DFT results

| compound | space group | method | result |
|---|---|---|---|
| CsPtWO₆ | Imma | r²SCAN | W–O nearest-neighbor distance 1.89 Å; Pt–O nearest-neighbor distance 1.94 Å; Cs–O nearest-neighbor distance 3.13 Å |
| UOCl4 | I4/m | HSE | theoretical energy gap 2.86 eV |